Computed values

crystal; symmetry; system; functional; remark; result
orthorhombic AgPtLa2Mg4; Amm2; V_Mg⁰ center (next to 2 Ag, 5 La, 4 Mg and 1 Pt), 32-site supercell, all Δμ = 0 relative to the elemental phases; r2SCAN; -; formation energy 1.48 eV
monoclinic Ir3Ru3W2; Pm; -; HSE06; -; density of states within about 0.4 eV of the Fermi level 0.325 states/eV per atom
CuIrS2; P2/m; (100) surface, 5.9 Å film; r2SCAN; -; surface energy 1.04 J/m2
orthorhombic Sn2SSe3; Pmn21; -; rev-vdW-DF2; doubtful; mean electron effective mass 0.27 m_e
trigonal Fe2SrO6; P-31m; -; r2SCAN; -; elastic Debye temperature 485.1 K
(100) tetragonal SnNi2La2 surface; P4/mbm; 3.7 Å thin film; r²SCAN+rVV10; -; surface energy 1.24 J/m2
rhombohedral MoTi3C3N; R3m; -; PBEsol; -; formation energy -0.99 eV/atom
BaSrMgTaO6; F-43m; K substituting for Sr, 1 in 4; r²SCAN+SOC; doubtful: it includes the strain energy of another functional's geometry; substitution energy 4.68 eV
ScTiCo2; Fm-3m; -; PBEsol; -; "lattice constant a 6.005 Å; density 6.463 g/cm³; mean distance to the nearest neighbour 2.600 Å; mean distance from Ti to its 8 nearest neighbours 2.600 Å"
V3Fe2; P4/mmm; -; r2SCAN; doubtful; volume 12.7 Å³/atom
tetragonal In2ZnRh2; P4/mbm; -; r²SCAN+SOC; -; density of states within about 0.2 eV of the Fermi level 0.386 states/eV per atom
Ti10PdSb5; C2; neutral Ti vacancy (6-fold site), 32-atom cell, from the pure elements; SevenNet-0 (machine-learned potential); -; formation energy 1.13 eV
K2NiF6; Fm-3m; (110) surface, 11.4 Å film; r2SCAN; -; calculated band gap 2.23 eV
monoclinic Ga5AuTe8; C2; Ga_i⁰ center, 56-site supercell, all Δμ = 0 relative to the elemental phases; SevenNet-0 (machine-learned potential); -; formation energy 0.66 eV
Fe6PdNi5; Cmmm; neutral O interstitial, 36-atom cell, from the pure elements; HSE06; doubtful: it includes the strain energy of another functional's geometry; formation energy 0.87 eV
(11-20) trigonal FeRaLiF6 surface; P312; 8.0 Å thin film; PBEsol; -; electron affinity 5.35 eV